Simulation summary

GaNi2Y2 [Immm], -1.5% biaxial strain in the (001) plane
functional: r2SCAN+rVV10
D(E) averaged from about 0.2 eV below to about 0.2 eV above EF: 0.642 states/eV per atom
E_strain: 3.858 meV atom⁻¹
mean in-plane normal stress in the tension-positive convention: -2.318 GPa

V3HfP2 [I4mm]
functional: AM05
D(E) averaged from about 0.2 eV below to about 0.2 eV above EF: 0.803 states/eV per atom

LuTi2Ga4 [I4/mmm]
functional: r2SCAN+D3(BJ)-ATM
D(E) averaged from about 0.2 eV below to about 0.2 eV above EF: 0.692 states/eV per atom

ordered Ba0.5Sr0.5Zn2 [Imm2]
functional: HSE06
D(E) averaged from about 0.2 eV below to about 0.2 eV above EF: 0.486 states/eV per atom

ordered ScAl0.5In0.5 [Fm-3m]
functional: WC
D(E) averaged from about 0.2 eV below to about 0.2 eV above EF: 0.522 states/eV per atom
⟨vF⟩: 2.817 10⁵ m/s

TaO (tantalum monoxide) [P4/nmm], +1.2% uniaxial strain along [001]
functional: rSCAN
D(E) averaged from about 0.2 eV below to about 0.2 eV above EF: 0.638 states/eV per atom
⟨vF⟩: 3.927 10⁵ m/s

anti-rutile dititanium nitride, -3% biaxial strain in the (110) plane, other dimensions held
functional: r2SCAN-L
D(E) averaged from about 0.2 eV below to about 0.2 eV above EF: 0.454 states/eV per atom
E_strain: 40.77 meV atom⁻¹
mean in-plane normal stress in the tension-positive convention: -18.83 GPa

TiHf2CN [R3m]
functional: r²SCAN
D(E) averaged from about 0.2 eV below to about 0.2 eV above EF: 0.611 states/eV per atom
isotropically averaged Drude plasma energy: 3.120 eV
ħω_p,ab: 3.195 eV
ωp ∥ c: 2.964 eV
orientationally averaged ρλ figure of merit: 15.53 10⁻¹⁶ Ω m²
basal-plane ρλ: 15.16 10⁻¹⁶ Ω m²

AlTaW4 [Cmmm]
functional: MS-B86bl
D(E) averaged from about 0.2 eV below to about 0.2 eV above EF: 0.889 states/eV per atom

Sn2In2Ca [P-3m1], on the lattice of CaIn2Ge2
functional: SCAN
D(E) averaged from about 0.2 eV below to about 0.2 eV above EF: 0.159 states/eV per atom

NiRhCoAl [Pmmm]
functional: PBEsol+SOC
D(E) averaged from about 0.2 eV below to about 0.2 eV above EF: 1.315 states/eV per atom
largest single-site spin moment (m_max): 1.386 μ_B
largest orbital moment magnitude on any atom: 0.090 μ_B

NbZr2C2N [P-3m1]
functional: GGA-PBEsol
D(E) averaged from about 0.2 eV below to about 0.2 eV above EF: 0.266 states/eV per atom
modulus of rigidity (Hill average): 187.5 GPa
E_VRH: 457.1 GPa
single-crystal elastic constant C11: 507.7 GPa
single-crystal elastic constant C12: 128.9 GPa
single-crystal elastic constant C13: 170.4 GPa

HfTiSi [P4/nmm], +0.8% uniaxial strain along [110]
functional: GGA-PBEsol
D(E) averaged from about 0.2 eV below to about 0.2 eV above EF: 0.819 states/eV per atom
E_strain: 0.723 meV atom⁻¹
uniaxial stress (+ tensile, − compressive): 1.759 GPa

VTa2C2 [R-3m]
functional: r²SCAN
D(E) averaged from about 0.2 eV below to about 0.2 eV above EF: 0.363 states/eV per atom
isotropically averaged Drude plasma energy: 5.046 eV
ħω_p,ab: 4.759 eV
ωp ∥ c: 5.577 eV
orientationally averaged ρλ figure of merit: 12.26 10⁻¹⁶ Ω m²
basal-plane ρλ: 13.32 10⁻¹⁶ Ω m²

1T-niobium ditelluride
functional: r2SCAN+SOC
D(E) averaged from about 0.2 eV below to about 0.2 eV above EF: 0.690 states/eV per atom

1T-vanadium diselenide
functional: MGGAC
D(E) averaged from about 0.2 eV below to about 0.2 eV above EF: 0.514 states/eV per atom
⟨vF⟩: 1.996 10⁵ m/s
spin polarization near the Fermi level: 84.81 %
largest single-site spin moment (m_max): 1.378 μ_B

Pb2Zn2BiSbF2 [P4mm]
functional: GGA-PBEsol
D(E) averaged from about 0.2 eV below to about 0.2 eV above EF: 0.195 states/eV per atom
modulus of rigidity (Hill average): 12.87 GPa
E_VRH: 35.73 GPa
single-crystal elastic constant C11: 91.13 GPa
single-crystal elastic constant C12: 40.05 GPa
single-crystal elastic constant C13: 41.75 GPa

YHfZr2N [P4/mmm]
functional: LDA
D(E) averaged from about 0.2 eV below to about 0.2 eV above EF: 1.020 states/eV per atom

ZnAu2Sc2In3 [P-4m2], on the lattice of Mg3Sc2Au2Zn
functional: HSE06
D(E) averaged from about 0.2 eV below to about 0.2 eV above EF: 0.364 states/eV per atom

Li2IrIn [F-43m]
functional: HSE12
D(E) averaged from about 0.2 eV below to about 0.2 eV above EF: 0.252 states/eV per atom
⟨vF⟩: 10.00 10⁵ m/s

HfTiWPd [P4mm]
functional: HSE06
D(E) averaged from about 0.2 eV below to about 0.2 eV above EF: 0.522 states/eV per atom
⟨vF⟩: 5.130 10⁵ m/s

Ga3InNAs3 [Pm]
functional: HSE06
D(E) averaged from about 0.2 eV below to about 0.2 eV above EF: 0.015 states/eV per atom

AlTiC2 [P3m1], on the lattice of WAlC2
functional: HSE06
D(E) averaged from about 0.2 eV below to about 0.2 eV above EF: 0.042 states/eV per atom
spin polarization near the Fermi level: -99.90 %
largest single-site spin moment (m_max): 0.403 μ_B

ZnAu3Ag2 [P4/mmm], on the lattice of Ag2Pd3Zn
functional: HSE06
D(E) averaged from about 0.2 eV below to about 0.2 eV above EF: 0.244 states/eV per atom

ZnCr2 [I4/mmm], on the lattice of Cr2Al
functional: r²SCAN
D(E) averaged from about 0.2 eV below to about 0.2 eV above EF: 0.745 states/eV per atom
⟨vF⟩: 2.336 10⁵ m/s

ZnFe2Ti3 [P4/mmm], at 2.5 GPa
functional: r²SCAN
D(E) averaged from about 0.2 eV below to about 0.2 eV above EF: 0.343 states/eV per atom

Hf4AsGaN2 [P-6m2]
functional: HISS+SOC
D(E) averaged from about 0.2 eV below to about 0.2 eV above EF: 0.280 states/eV per atom

W2Si3C5 [P3m1]
functional: HSE06
D(E) averaged from about 0.2 eV below to about 0.2 eV above EF: 0.268 states/eV per atom

La2Y2PSbBi2 [P2/m], +2.4% biaxial strain in the (100) plane
functional: optB88-vdW
D(E) averaged from about 0.2 eV below to about 0.2 eV above EF: 0.155 states/eV per atom

Ga2AuPt3Mg4 [C2]
functional: optB86b-vdW
D(E) averaged from about 0.2 eV below to about 0.2 eV above EF: 0.323 states/eV per atom

ScMo5 [C2/m], -0.75% biaxial strain in the (001) plane
functional: HSEsol
D(E) averaged from about 0.2 eV below to about 0.2 eV above EF: 0.532 states/eV per atom
E_strain: 2.379 meV atom⁻¹
mean in-plane normal stress in the tension-positive convention: -3.342 GPa

WHfN2 [P-6m2]
functional: GGA-PBEsol
D(E) averaged from about 0.2 eV below to about 0.2 eV above EF: 0.392 states/eV per atom
⟨vF⟩: 6.306 10⁵ m/s